Relaxed structures from a DFT study of cyclo[C(CH2CH3)CH2CH2CHCH] adsorbed on Al/Ru-terminated RuAl(110)

They can include metastable forms and reference structures, such as a clean host or a free molecule. Learned potentials proposed many of the starting structures, and made any amorphous part.

A slab (Al32C7H11Ru32), relaxed in rev-vdW-DF2 with the first 32 atoms held:
82
Lattice="10.3674 0 0 -3.4558 9.7744 0 0 0 25" pbc="T T F"
Ru 0.864 1.222 6
Al 3.456 1.222 6
Ru 6.048 1.222 6
Al 8.639 1.222 6
Al 0 3.665 6
Ru 2.592 3.665 6
Al 5.184 3.665 6
Ru 7.776 3.665 6
Ru -0.864 6.109 6
Al 1.728 6.109 6
Ru 4.32 6.109 6
Al 6.912 6.109 6
Al -1.728 8.553 6
Ru 0.864 8.553 6
Al 3.456 8.553 6
Ru 6.048 8.553 6
Al 0 0 8.116
Ru 2.592 0 8.116
Al 5.184 0 8.116
Ru 7.776 0 8.116
Ru -0.864 2.444 8.116
Al 1.728 2.444 8.116
Ru 4.32 2.444 8.116
Al 6.912 2.444 8.116
Al -1.728 4.887 8.116
Ru 0.864 4.887 8.116
Al 3.456 4.887 8.116
Ru 6.048 4.887 8.116
Ru -2.592 7.331 8.116
Al 0 7.331 8.116
Ru 2.592 7.331 8.116
Al 5.184 7.331 8.116
Ru 0.875 1.217 10.213
Ru 6.059 1.227 10.203
Al 8.647 1.226 10.213
Al 5.169 3.646 10.216
Al -0.006 3.667 10.206
Ru 2.6 3.662 10.204
Ru 7.767 3.674 10.2
Ru -0.873 6.108 10.195
Al 1.728 6.11 10.222
Ru 4.321 6.105 10.22
Al 6.91 6.112 10.212
Al 3.456 8.546 10.205
Ru 6.048 8.543 10.198
Al -1.711 8.566 10.241
Ru 0.855 8.558 10.229
Al 3.459 1.218 10.299
Al 5.207 0.034 12.241
Al 10.363 0.006 12.287
Al 6.916 2.445 12.301
Ru -0.868 2.465 12.303
Al 1.742 2.451 12.256
Ru 0.825 4.878 12.296
Ru 6.022 4.88 12.284
Al 8.601 4.898 12.335
Al -0.012 7.297 12.293
Ru 2.623 7.335 12.316
Al 5.201 7.318 12.346
Ru 7.763 7.325 12.305
Ru 4.343 9.755 12.292
Al 3.417 4.887 12.362
Ru 4.31 2.476 12.498
Ru -0.816 9.732 12.545
H 1.637 0.335 13.995
C 3.888 0.072 14.41
C 4.724 1.324 14.377
H 1.918 8.253 14.521
H 5.769 1.269 14.696
C 3.902 2.471 14.654
C 2.518 0.486 14.835
H 1.686 2.547 14.934
H 4.344 3.356 15.117
H 0.294 7.797 15.063
C 1.029 8.619 15.094
C 2.58 1.969 15.231
H -1.38 9.593 15.591
H 2.637 2.025 16.336
C 1.455 8.889 16.541
H 2.249 9.648 16.593
H 1.839 7.969 17.005
H 0.606 9.245 17.146

A slab (Al32C7H11Ru32), relaxed in rev-vdW-DF2 with the first 32 atoms held:
82
Lattice="10.3674 0 0 -3.4558 9.7744 0 0 0 25" pbc="T T F"
Ru 0.864 1.222 6
Al 3.456 1.222 6
Ru 6.048 1.222 6
Al 8.639 1.222 6
Al 0 3.665 6
Ru 2.592 3.665 6
Al 5.184 3.665 6
Ru 7.776 3.665 6
Ru -0.864 6.109 6
Al 1.728 6.109 6
Ru 4.32 6.109 6
Al 6.912 6.109 6
Al -1.728 8.553 6
Ru 0.864 8.553 6
Al 3.456 8.553 6
Ru 6.048 8.553 6
Al 0 0 8.116
Ru 2.592 0 8.116
Al 5.184 0 8.116
Ru 7.776 0 8.116
Ru -0.864 2.444 8.116
Al 1.728 2.444 8.116
Ru 4.32 2.444 8.116
Al 6.912 2.444 8.116
Al -1.728 4.887 8.116
Ru 0.864 4.887 8.116
Al 3.456 4.887 8.116
Ru 6.048 4.887 8.116
Ru -2.592 7.331 8.116
Al 0 7.331 8.116
Ru 2.592 7.331 8.116
Al 5.184 7.331 8.116
Ru 0.86 1.222 10.209
Ru 6.037 1.23 10.198
Al 8.63 1.211 10.207
Al 0 3.681 10.206
Ru 2.604 3.66 10.202
Al 5.182 3.662 10.224
Ru 7.774 3.662 10.202
Ru -0.875 6.122 10.206
Al 1.721 6.101 10.212
Ru 4.318 6.108 10.207
Al 6.912 6.109 10.231
Ru 6.064 8.546 10.202
Ru 0.859 8.554 10.216
Al 3.467 8.556 10.208
Al 3.446 1.212 10.258
Al -1.708 8.577 10.267
Al 0.015 0.014 12.312
Al 6.88 2.434 12.33
Al 1.679 2.455 12.262
Ru 9.462 2.456 12.28
Al 3.448 4.849 12.345
Ru 0.854 4.889 12.303
Ru 6.03 4.876 12.292
Al 8.625 4.9 12.324
Ru -2.578 7.342 12.331
Al 0.011 7.332 12.326
Ru 2.616 7.305 12.29
Al 5.201 7.328 12.327
Al 1.765 9.742 12.257
Ru 4.339 9.77 12.3
Ru 4.301 2.402 12.397
Ru 2.622 0.018 12.684
C 3.825 1.207 14.246
H 4.173 2.323 14.291
H 7.504 7.055 14.345
C 2.423 0.983 14.583
H 2.122 9.674 14.709
H 1.686 1.769 14.782
C -1.159 9.376 14.926
H 0.519 7.931 15.098
C 4.634 0.267 15.153
H -3.297 9.38 15.177
C 7.741 7.34 15.409
C 0.185 8.904 15.492
C -2.414 8.838 15.558
H -1.742 6.757 15.704
H 6.874 6.987 15.986
H 4.921 0.82 16.066
H 0.088 8.785 16.588
H -2.35 9.07 16.642

A slab (Al32C7H11Ru32), relaxed in rev-vdW-DF2 with the first 32 atoms held:
82
Lattice="10.3674 0 0 -3.4558 9.7744 0 0 0 25" pbc="T T F"
Ru 0.864 1.222 6
Al 3.456 1.222 6
Ru 6.048 1.222 6
Al 8.639 1.222 6
Al 0 3.665 6
Ru 2.592 3.665 6
Al 5.184 3.665 6
Ru 7.776 3.665 6
Ru -0.864 6.109 6
Al 1.728 6.109 6
Ru 4.32 6.109 6
Al 6.912 6.109 6
Al -1.728 8.553 6
Ru 0.864 8.553 6
Al 3.456 8.553 6
Ru 6.048 8.553 6
Al 0 0 8.116
Ru 2.592 0 8.116
Al 5.184 0 8.116
Ru 7.776 0 8.116
Ru -0.864 2.444 8.116
Al 1.728 2.444 8.116
Ru 4.32 2.444 8.116
Al 6.912 2.444 8.116
Al -1.728 4.887 8.116
Ru 0.864 4.887 8.116
Al 3.456 4.887 8.116
Ru 6.048 4.887 8.116
Ru -2.592 7.331 8.116
Al 0 7.331 8.116
Ru 2.592 7.331 8.116
Al 5.184 7.331 8.116
Ru 0.858 1.22 10.217
Al 3.466 1.22 10.213
Ru 6.062 1.215 10.214
Al 8.649 1.242 10.24
Al -0.002 3.666 10.175
Ru 2.583 3.675 10.216
Al 5.176 3.661 10.193
Ru 7.771 3.671 10.225
Ru -0.865 6.106 10.214
Ru 4.313 6.113 10.21
Al 6.9 6.124 10.215
Ru 0.867 8.547 10.208
Al 3.446 8.542 10.221
Al -1.733 8.554 10.192
Ru 6.032 8.566 10.214
Al 1.721 6.103 10.258
Al 1.833 2.372 12.267
Al 6.983 2.426 12.341
Ru 4.387 2.45 12.296
Al 3.415 4.885 12.329
Ru 6.007 4.855 12.287
Al 8.558 4.961 12.277
Al 0.03 7.276 12.312
Ru 2.607 7.33 12.344
Al 5.2 7.311 12.349
Ru -2.586 7.392 12.294
Ru -0.855 9.711 12.286
Ru 4.322 9.756 12.293
Al 10.347 0.05 12.352
Ru -0.756 2.523 12.436
Al 1.729 9.766 12.35
Ru 0.824 4.783 12.457
C -0.496 4.098 14.322
H 2.396 7.166 14.425
C -0.521 2.652 14.572
H -1.394 4.691 14.56
C 0.82 4.69 14.627
H 2.634 3.404 14.794
H 1.292 1.411 14.882
H 8.93 2.241 15.006
H 0.022 6.665 15.028
C 0.778 2.292 15.302
C 1.661 3.569 15.284
C 0.818 5.998 15.406
C 2.143 6.746 15.439
H 2.985 6.101 15.729
H 2.105 7.61 16.118
H 0.531 2.028 16.345
H 1.897 3.871 16.32
H 0.541 5.755 16.453

A slab (Al32C7H11Ru32), relaxed in rev-vdW-DF2 with the first 32 atoms held:
82
Lattice="10.3674 0 0 -3.4558 9.7744 0 0 0 25" pbc="T T F"
Ru 0.864 1.222 6
Al 3.456 1.222 6
Ru 6.048 1.222 6
Al 8.639 1.222 6
Al 0 3.665 6
Ru 2.592 3.665 6
Al 5.184 3.665 6
Ru 7.776 3.665 6
Ru -0.864 6.109 6
Al 1.728 6.109 6
Ru 4.32 6.109 6
Al 6.912 6.109 6
Al -1.728 8.553 6
Ru 0.864 8.553 6
Al 3.456 8.553 6
Ru 6.048 8.553 6
Al 0 0 8.116
Ru 2.592 0 8.116
Al 5.184 0 8.116
Ru 7.776 0 8.116
Ru -0.864 2.444 8.116
Al 1.728 2.444 8.116
Ru 4.32 2.444 8.116
Al 6.912 2.444 8.116
Al -1.728 4.887 8.116
Ru 0.864 4.887 8.116
Al 3.456 4.887 8.116
Ru 6.048 4.887 8.116
Ru -2.592 7.331 8.116
Al 0 7.331 8.116
Ru 2.592 7.331 8.116
Al 5.184 7.331 8.116
Ru 0.872 1.221 10.213
Al 3.467 1.232 10.237
Ru 6.042 1.225 10.203
Al 8.645 1.207 10.208
Al 0.01 3.671 10.205
Ru 2.6 3.655 10.198
Ru 7.775 3.663 10.2
Ru -0.879 6.115 10.2
Al 1.715 6.107 10.207
Ru 4.32 6.108 10.204
Al -1.729 8.549 10.243
Ru 6.063 8.543 10.205
Ru 0.864 8.557 10.213
Al 3.463 8.562 10.209
Al 5.187 3.671 10.253
Al 6.891 6.089 10.264
Al 3.407 4.927 12.248
Ru 2.614 0.014 12.303
Ru -0.81 2.424 12.283
Al 6.974 2.433 12.262
Al 1.782 2.455 12.344
Ru 0.842 4.889 12.297
Al 8.629 4.855 12.276
Al -0.028 7.333 12.34
Al 5.158 7.336 12.293
Ru 7.757 7.308 12.349
Ru 2.555 7.367 12.284
Ru 4.333 9.773 12.304
Al 5.19 0.052 12.353
Ru 4.37 2.507 12.412
Al -3.434 9.746 12.35
Ru 5.997 4.895 12.637
C 4.925 3.784 14.3
H 4.659 2.667 14.37
H 7.675 7.245 14.394
C 6.309 4.146 14.602
H 3.073 4.974 14.68
H 7.122 3.458 14.849
C 6.297 5.577 14.774
H 4.507 6.882 14.936
H -1.942 5.729 14.982
C 4.047 4.723 15.139
C 7.538 6.369 15.111
C 4.94 5.964 15.371
H 3.811 4.227 16.098
H 5.055 6.155 16.453
C 7.565 7.007 16.504
H 6.769 7.756 16.623
H -1.838 7.509 16.666
H 7.441 6.242 17.286

A slab (Al32C7H11Ru32), relaxed in rev-vdW-DF2 with the first 32 atoms held:
82
Lattice="10.3674 0 0 -3.4558 9.7744 0 0 0 25" pbc="T T F"
Ru 0.864 1.222 6
Al 3.456 1.222 6
Ru 6.048 1.222 6
Al 8.639 1.222 6
Al 0 3.665 6
Ru 2.592 3.665 6
Al 5.184 3.665 6
Ru 7.776 3.665 6
Ru -0.864 6.109 6
Al 1.728 6.109 6
Ru 4.32 6.109 6
Al 6.912 6.109 6
Al -1.728 8.553 6
Ru 0.864 8.553 6
Al 3.456 8.553 6
Ru 6.048 8.553 6
Al 0 0 8.116
Ru 2.592 0 8.116
Al 5.184 0 8.116
Ru 7.776 0 8.116
Ru -0.864 2.444 8.116
Al 1.728 2.444 8.116
Ru 4.32 2.444 8.116
Al 6.912 2.444 8.116
Al -1.728 4.887 8.116
Ru 0.864 4.887 8.116
Al 3.456 4.887 8.116
Ru 6.048 4.887 8.116
Ru -2.592 7.331 8.116
Al 0 7.331 8.116
Ru 2.592 7.331 8.116
Al 5.184 7.331 8.116
Ru 0.874 1.219 10.204
Al 3.443 1.2 10.214
Ru 6.04 1.23 10.2
Al 8.634 1.223 10.204
Al 0.001 3.666 10.222
Ru 2.594 3.66 10.219
Al 5.182 3.667 10.212
Ru 7.767 3.665 10.195
Ru -0.872 6.116 10.229
Al 1.729 6.101 10.205
Ru 4.321 6.098 10.198
Al 6.928 6.125 10.241
Ru 6.057 8.548 10.213
Ru 0.875 8.556 10.204
Al 3.462 8.556 10.214
Al -1.726 8.548 10.3
Al 0.018 7.365 12.246
Al 0.018 0.009 12.253
Ru 7.773 0.024 12.303
Ru 4.292 2.433 12.283
Ru 9.463 2.433 12.295
Al 6.871 2.455 12.333
Ru 0.894 4.893 12.317
Al 3.475 4.871 12.347
Ru 6.036 4.882 12.304
Al 8.633 4.859 12.288
Ru 2.611 7.307 12.292
Al 5.175 7.338 12.287
Al 1.736 9.772 12.303
Al 1.687 2.442 12.364
Ru 2.585 0.029 12.498
Ru -2.555 7.288 12.551
H 6.801 7.685 13.976
C -1.322 7.388 14.44
C -0.477 8.635 14.374
H 0.062 5.704 14.471
C 2.17 0.021 14.645
H 0.564 8.57 14.706
C -2.691 7.827 14.835
H 10.32 0.12 14.913
H 8.005 4.804 14.973
H 2.623 0.898 15.113
C -0.677 6.194 15.155
C -2.615 9.312 15.219
H 7.195 7.179 15.58
C -1.622 5.138 15.72
H -1.055 4.252 16.039
H -0.057 6.599 15.979
H -2.567 9.374 16.323
H 8.193 5.517 16.593
